| Crystal | Case | Method | Remark | Rising-edge energy at 0.25 Mb in the O K-edge absorption spectrum [eV] | Absorption-weighted mean photon energy ⟨E⟩ at the O K edge from 528 to 548 eV [eV] | O K-edge XAS peak position (1st of 3 peaks) [eV] | Energy of the 2nd of 3 maxima in the oxygen K-edge X-ray absorption spectrum [eV] | O K-edge XANES peak position (peak 3 of 3) [eV] |
|---|---|---|---|---|---|---|---|---|
| non-crystalline InGaZnO4 | O atom (neighbours Ga at 1.93 Å (which has 5 O), In at 2.16 Å (6 O), In at 2.20 Å (6 O)), pristine structure from quench run 4, 1 eV line broadening, absolute energy scale set by the measured peak of ZnO | r2SCAN with half a core hole | such values missed their lab check; a learned potential made the glass | 531.43 | 538.54 | 533.1 | 536.9 | 541.0 |